First-principles data

When an As dangling bond (backed by one As, one Ga and one In) with added O near the interface of Al2O3 on As-terminated In0.5Ga0.5As(001) (0.9 Å into the In0.5Ga0.5As from interface 1, the upper As-terminated (001) face of In0.5Ga0.5As against Al2O3) is calculated with r²SCAN (remark: one site in one model; one charge is only metastable; a lower structure may be missing; the passivant also bonds to other atoms; the passivant doesn't stay bonded at the defect; the defect moves or rebonds away from this site; the same calculation in HSE06 missed its lab check), the transition level above valence band of In0.5Ga0.5As (-1/-2) is 0.27 eV and the transition level above valence band of In0.5Ga0.5As (-1/-3) is 0.21 eV.